DFT results

an O vacancy near the interface of amorphous Al2O3 on amorphous InGaZn4O7, 2.6 Å into the amorphous InGaZn4O7 from interface 2, total charge 0, reaction: the O vacancy + H2 → 2 H on its cations; HSE06 + transition-state theory with a kT/h prefactor (remark: one path at one site in one model; not checked against measurements); log10(k_rev/s⁻¹) with zero-point energy correction at 125 °C: -2.9; log10(k_rev/s⁻¹) with zero-point energy correction at 400 °C: 3.8
bare (010) surface of NiSi (space group Pnma, b < a and b < c), S atom (in C2H5S; bonded to C, and to 2 Si of the surface) of reacted EtSH (split into C2H5S (on Si) and H (on Si)), coverage 0.89 per nm²; PBEsol ΔSCF on r2SCAN+rVV10 geometries (remark: not checked against measurements; the thin slab distorts; the surface is metastable, as it has a lower form; other products may be lower); core-level S 2p3/2 binding-energy shift (relative to S bonded to H and C in gaseous EtSH, after adding the adsorbate-free surface's work function): -1.67 eV
the gas-phase ion-pair formation e⁻ + SnCl(OH)3 → Sn(OH)3⁺ + Cl⁻ + e⁻; CCSD(T)//ωB97X-D3(BJ) (remark: not checked against measurements); Eth (thermochemical, 0 K): 8.29 eV
isolated system of one neutral nitrogen atom and one neutral niobium atom, lowest electronic state found, relative to the separate atoms; scalar-relativistic ωB97M-V (remark: not checked against measurements); V(r = 1 Å): 32.19 eV; V(r = 1.1 Å): 15.22 eV; V(r = 1.2 Å): 5.285 eV; V(r = 1.3 Å): -0.509 eV; V(r = 1.4 Å): -3.762 eV; V(r = 1.5 Å): -5.384 eV
HfO2:Ce (Pca2₁, Ce on 6.25% of cation sites), stress-free, one quasi-random Hf30Ce2O64 cell; r2SCAN; lattice constant a: 5.268 Å; cell parameter b: 5.058 Å; unit-cell edge c: 5.089 Å
gas-phase dissociative ionization e⁻ + tBu-dad → (CH3)3CNCHCHNC(CH2)(CH3)2 + H⁺ + 2 e⁻, parent molecule: 1,4-di-tert-butyl-1,4-diazabutadiene; PBE0-D3(BJ)//ωB97X-D3(BJ); Eth (thermochemical, 0 K): 17.82 eV
a-In–Ga–Zn–O with cation ratio In:Ga:Zn = 1:1:4, O atom (neighbours Zn at 1.87 Å (which has 4 O), Zn at 2.07 Å (4 O), In at 2.10 Å (5 O), Zn at 2.44 Å (5 O); 3.99 Å from the defect) at an O vacancy (charge 0; the missing O was bonded to 1 Ga and 2 Zn; nearest metals Ga at 1.5 Å, Zn at 1.7 Å, Zn at 1.7 Å, Zn at 3.4 Å and Zn at 3.4 Å), 1 eV broadening, energy scale calibrated to ZnO's measured peak; r2SCAN with half a core hole (remark: such values missed their lab check; a learned potential made the glass); O K-edge absorption threshold (taken at a cross-section of 0.25 Mb): 530.98 eV; spectral centroid Ec of the oxygen K-edge absorption in the range 528 to 548 eV: 538.37 eV; location of the 1st of 4 maxima in the O K-edge absorption cross-section: 534.3 eV; O K-edge photoabsorption peak location (no. 2 of 4): 536.4 eV; energy of the 3rd of 4 peaks in the O K-edge XAS spectrum: 539.2 eV; energy position of peak 4 of 4 in the O K-edge X-ray absorption near-edge structure: 547.0 eV
gas-phase ion-pair formation e⁻ + Si(vinyl)F → SiF⁺ + C2H3⁻ + e⁻; PBE0-D3(BJ)//ωB97X-D3(BJ) (remark: not checked against measurements); Eth (thermochemical, 0 K): 10.57 eV